Computed values

At the DFT-r2SCAN level, the (001) face of cotunnite-type strontium hydride (space group Pnma) (14.4 Å film) shows an ionization energy of 4.56 eV.